Calculated properties

When tetragonal CuGa<sub>4</sub>Rh<sub>3</sub> (100) (I4/mmm, no. 139) (4.0 Å slab) is calculated with PBEsol, the density of electronic states g(E) within roughly 0.2 eV on either side of the Fermi level is 0.561 states/eV per atom. We ran r2SCAN on neutral Va<sub>Se</sub> (next to 2 Pd and 1 Sn) in a sheet of PdSe<sub>4</sub>Sn (36-atom supercell, elemental reference states) and found that its ΔE<sub>f</sub> is 1.22 eV. We ran MS-B86bl on a (11-20)-oriented slab of AlGa<sub>2</sub>Ni<sub>2</sub> (thickness t ≈ 8 Å (ordered-cell indices), Sn substitution at the outermost Al sites) and found that its work function is 4.55 eV. We ran PBEsol on the (10-10) surface of TaRu5 (P-62m) (4.1 Å film) and found that its work function is 4.57 eV. When Rh<sub>Ag</sub> in tetragonal silver indium telluride (AgInTe<sub>2</sub>) (I-42d, no. 122) (1/10 substitution) is calculated with MACE-MPA-0 (machine-learned potential), the energy of substitution is 0.78 eV. We ran r2SCAN on In<sub>Pt</sub> in orthorhombic NbPt<sub>2</sub> (Immm, no. 71) (1/18 substitution) and found that its density of electronic states g(E) within roughly 0.4 eV on either side of the Fermi level is 0.507 states/eV per atom. We ran HSEsol on the (010) surface of Sr2GdO4 (Pbam) (10.0 Å film) and found that its largest single-site spin moment (m<sub>max</sub>) is 6.815 Bohr magnetons. When Cs substituting for Ba in BaI2O6 (C2/c) (1 in 4) is calculated with MS0, the calculated largest energy gap near the Fermi level is 3.848 eV and the calculated electronic gap between occupied and empty levels is 0.000 eV. We ran PBEsol+SOC on orthorhombic Co<sub>6</sub>Fe<sub>5</sub>Si (001) (Immm, no. 71) (5.9 Å slab) and found that its E<sub>surf</sub> is 2.69 J m-2. We ran HSE06 on a freestanding sheet of orthorhombic Br<sub>3</sub>LiSn (Cmc2<sub>1</sub>, no. 36) (1L) and found that its calculated E<sub>g</sub> (direct) is 3.810 eV. When Sc<sub>La</sub> in hexagonal Au<sub>5</sub>La (P6/mmm, no. 191) (1/6 substitution) is calculated with PBEsol, the density of electronic states g(E) within roughly 0.4 eV on either side of the Fermi level is 0.515 states/eV per atom. When hexagonal SSc<sub>2</sub> (10-10) (P6<sub>3</sub>/mmc, no. 194) (14.8 Å slab) is calculated with mBEEF, the work function is 2.80 eV. When rhombohedral Ag<sub>2</sub>Cu<sub>3</sub> (10-11) (R-3m, no. 166) (9.4 Å slab) is calculated with r2SCAN, the E<sub>surf</sub> is 1.13 J m-2. We ran optB88-vdW on 2Ha-tantalum diselenide and found that its density of electronic states g(E) within roughly 0.4 eV on either side of the Fermi level is 0.664 states/eV per atom. We ran r2SCAN+rVV10 on orthorhombic Ir<sub>5</sub>Ta (010) (Cmmm, no. 65) (11.6 Å slab) (remark: doubtful: it includes the strain energy of another functional's geometry) and found that its E<sub>surf</sub> is 3.22 J m-2. We ran rMGGAC on neutral H<sub>i</sub> in monoclinic AlClS (P2<sub>1</sub>/m, no. 11) (48-atom supercell) and found that its total magnetic moment per cell is 1 Bohr magnetons and its largest single-site spin moment (m<sub>max</sub>) is 0.282 Bohr magnetons. When rhombohedral Bi<sub>3</sub>PRh<sub>4</sub>S<sub>4</sub> (R3, no. 146) is calculated with MACE-MPA-0+D3(BJ) (machine-learned potential), the compression modulus is 138 GPa. When tetragonal Au<sub>2</sub>Cd<sub>3</sub>Pt (P4/mmm, no. 123) is calculated with PBEsol, the average volume per atom is 17.7 A^3/atom. When cubic FeGeRuTi (F-43m, no. 216) is calculated with r2SCAN-L, the calculated largest energy gap near the Fermi level is 0.234 eV and the calculated electronic gap between occupied and empty levels is 0.234 eV. We ran TASK on monoclinic Al<sub>2</sub>KNbO<sub>6</sub> (001) (C2/c, no. 15) (11.3 Å slab) and found that its EA is 2.26 eV. When orthorhombic BCa<sub>2</sub>FN<sub>2</sub> (001) (Pnma, no. 62) (9.9 Å slab) is calculated with r2SCAN, the EA is 1.56 eV. We ran LAK on the (010) surface of ZnGaNO (Pmc21) (5.6 Å film) (remark: doubtful: it includes the strain energy of another functional's geometry) and found that its E<sub>surf</sub> is 1.41 J m-2. When orthorhombic Ca<sub>2</sub>Cl<sub>5</sub>Rb (100) (Immm, no. 71) (10.5 Å slab) is calculated with r2SCAN, the ionization potential is 6.57 eV. We ran r2SCAN on tetragonal CSn<sub>2</sub>Y<sub>4</sub> (100) (I4/mmm, no. 139) (9.5 Å slab) and found that its avg. NN distance r<sub>NN</sub> is 2.652 Å, its vertical distance between the film's topmost and bottommost nuclei is 7.603 Å and its shortest interatomic distance is 2.395 Å.